Simulation summary

compound & symmetry & case & method & remark & work function [eV] \\
\hline
CaNiO$_3$ & I4/mcm, tetragonal & (100) slab, 7.6 Å thick & GGA-PBEsol & doubtful & 6.00 \\
BaMgIn$_3$ & I-4m2, tetragonal & (100) slab, 7.2 Å thick & vdW-DF-C09 & - & 3.12 \\
Ti3SiO & Cmcm & (110) surface, 6.0 Å film & r²SCAN & - & 3.55 \\
Ca$_2$Zn$_3$ & P4/mbm, tetragonal & (100) slab, 14.1 Å thick & r²SCAN & - & 2.64 \\
AgCuO$_2$ & P2$_1$/c, monoclinic & (010) slab, 8.2 Å thick & r²SCAN & - & 5.81 \\
YbPb & P4/mmm & (101) surface, 13.8 Å film & r²SCAN & - & 3.51 \\
MgZrPd$_2$ & P4/mmm, tetragonal & (110) slab, 9.1 Å thick & mBEEF & - & 3.95 \\
hexagonal Fe$_3$Ge & - & (10-10) slab, 8.8 Å thick & GGA-PBEsol & - & 4.71 \\
Mg5PdCu4 & P4/mmm & (110) surface, 4.4 Å film & r2SCAN+SOC & - & 3.63 \\
MoReS$_3$Te & Pmn2$_1$, orthorhombic & nanosheet, 2 ML & MS-B86bl & doubtful & 4.18 \\
Cs$_4$PtO$_4$ & C2/m, monoclinic & (010) slab, 13.2 Å thick & LDA & - & 3.29 \\
LiFeO$_3$ & Pnna, orthorhombic & (100) slab, 7.1 Å thick & GGA-PBEsol & not the ground state & 6.38 \\
V$_3$Mo$_2$Pd & P4/mmm, tetragonal & (101) slab, 8.7 Å thick & r²SCAN & - & 3.54 \\
Mg3Tb & Fm-3m & (110) surface, 5.1 Å film & PBEsol+SOC & - & 3.45 \\
Li$_2$MgIn & Fm-3m, cubic & (110) slab, 7.0 Å thick & GGA-PBEsol & - & 3.77 \\
Ru$_5$Rh & - & (100)-oriented film, thickness ≈ 12 Å, indexed as {10-11} in the underlying hexagonal cell & HISS & - & 5.14 \\